Simulation summary

1. Ti2Hf2CN3 (space group #166), neutral missing N atom (next to 6 Ti), supercell size: 32 atoms: PBEsol DOS within ~0.4 eV of EF 0.338 states/eV per atom
2. Fe8WMoHf2 (space group #156): PBEsol (remark: doubtful) DOS within ~0.4 eV of EF 1.268 states/eV per atom, electron spin polarization in an energy window around EF 2.43 %, maximum local spin moment 1.144 μ_B
3. Ag4SrSb2 (space group #166): PBEsol DOS within ~0.4 eV of EF 0.181 states/eV per atom
4. PdPt3Si4 (space group #6), Sb dopant on a Si site (site 3 of 4), site fraction 1/16: optB88-vdW DOS within ~0.4 eV of EF 0.276 states/eV per atom
5. Rh2CuS4 (space group #141), neutral missing Cu atom, supercell size: 28 atoms: PBEsol DOS within ~0.4 eV of EF 0.567 states/eV per atom
6. TiSTe, 2D sheet, +3% in-plane biaxial strain: PBE DOS within ~0.4 eV of EF 0.372 states/eV per atom
7. C15 Ni2Hf, Pd dopant on a Ni site, site fraction 1/16: PBE DOS within ~0.4 eV of EF 0.763 states/eV per atom
8. pyrite-type copper disulfide, neutral missing S atom, supercell size: 24 atoms: PBE DOS within ~0.4 eV of EF 0.536 states/eV per atom
9. SnSeTe, I dopant on a Se site in a sheet, 8.33% I doping: PBEsol DOS within ~0.4 eV of EF 0.338 states/eV per atom
10. Ti5Ge3 (space group #193), neutral missing Ti atom (8-fold site), supercell size: 32 atoms: PW91 DOS within ~0.4 eV of EF 0.766 states/eV per atom
11. TaNbCo4 (space group F-43m), neutral Co-on-Nb antisite, 24-atom cell: AM05 DOS within ~0.4 eV of EF 1.459 states/eV per atom, electron spin polarization in an energy window around EF -15.03 %, total spin magnetic moment of the cell 7.584 μ_B, maximum local spin moment 1.092 μ_B
12. PdNiSi2 (space group Pmn21), neutral Ni vacancy, 32-atom cell: PBE DOS within ~0.4 eV of EF 0.287 states/eV per atom
13. TaWMoSi6 (space group Fmm2): r2SCAN (remark: doubtful: the average over energy may be far from the value at the Fermi level itself, and can even change the other way) DOS within ~0.4 eV of EF 0.242 states/eV per atom
14. AuMn3La2Si4 (space group #21): r2SCAN DOS within ~0.4 eV of EF 0.438 states/eV per atom, electron spin polarization in an energy window around EF -5.93 %, maximum local spin moment 3.495 μ_B
15. TiHfSiGe (space group #47): LAK DOS within ~0.4 eV of EF 0.479 states/eV per atom
16. Mo5W3 (space group #47), Nb dopant on a W site (next to 6 Mo and 2 W), 16.7% Nb doping: r2SCAN DOS within ~0.4 eV of EF 0.482 states/eV per atom
17. GaNi6Si (space group #123), Pt dopant on a Ni site (next to 8 Ni and 4 Si), 4.17% Pt doping: RPBE (remark: doubtful) DOS within ~0.4 eV of EF 0.706 states/eV per atom, electron spin polarization in an energy window around EF -25.63 %
18. Nb2CS2, Sb dopant on a S site in a sheet, 25% Sb doping: PBEsol+SOC DOS within ~0.4 eV of EF 0.324 states/eV per atom
19. MoWTe4, 2D sheet: MS2 DOS within ~0.4 eV of EF 0.222 states/eV per atom
20. Ni3Cu3SeS5 (space group #156): PBE DOS within ~0.4 eV of EF 0.535 states/eV per atom
21. L12 PtCu3, Ga dopant on a Cu site, site fraction 1/24: PBE DOS within ~0.4 eV of EF 0.327 states/eV per atom
22. Ni3Fe (space group I4/mmm), Pt substituting for Ni (site 1 of 2), 1 in 24: PBEsol DOS within ~0.4 eV of EF 0.976 states/eV per atom, electron spin polarization in an energy window around EF -51.77 %, total spin magnetic moment of the cell 36.09 μ_B, maximum local spin moment 2.765 μ_B
23. ScHfN2 (space group #123): r2SCAN DOS within ~0.4 eV of EF 0.199 states/eV per atom, maximum zone-centre vibrational frequency of the computational cell 517.7 1/cm, alloy formation enthalpy from the Fm-3m parent compounds HfN and ScN -86.99 meV atom⁻¹
24. Al4MoTi (space group #38), Ga dopant on an Al site (site 3 of 4), site fraction 1/24: PBEsol DOS within ~0.4 eV of EF 0.610 states/eV per atom